Computed values

| compound | symmetry | theory | V/N [Å³ per atom] |
|---|---|---|---|
| cubic Pd2ZnAl | Fm-3m | HISS | 14.1 |